Computed values

Crystal & Space group & System & Theory & Result \\
\hline
iridium triantimonide & Im-3 & - & r²SCAN & Ir-projected mean phonon frequency 143 cm⁻¹; Sb-projected mean phonon frequency 149 cm⁻¹ \\
KHg(CN)$_{2}$I & Cmcm & - & r2SCAN+rVV10 & vibrational Helmholtz energy A$_{vib}$ at 50 K 66 meV/atom; vibrational Helmholtz energy A$_{vib}$ at 100 K 60 meV/atom; vibrational Helmholtz energy A$_{vib}$ at 200 K 36 meV/atom; vibrational Helmholtz energy A$_{vib}$ at 298 K 3 meV/atom; vibrational Helmholtz energy A$_{vib}$ at 600 K -136 meV/atom; vibrational Helmholtz energy A$_{vib}$ at 1000 K -375 meV/atom \\
Ba$_{3}$SmInS$_{6}$ & R-3c & - & r2SCAN+rVV10 & mean onsite force constant of the barium atoms 69 N/m; mean onsite force constant of the samarium atoms 141 N/m; mean onsite force constant of the indium atoms 127 N/m; mean onsite force constant of the sulfur atoms 89 N/m \\
Ca[B(OH)4]2·2H2O & P2/c & electrons & r2SCAN + SOC & Seebeck coefficient at 300 K and a carrier concentration of 1e+18 cm⁻³ -416 μV/K; Seebeck coefficient at 300 K and a carrier concentration of 1e+19 cm⁻³ -224 μV/K; Seebeck coefficient at 300 K and a carrier concentration of 1e+20 cm⁻³ -75 μV/K \\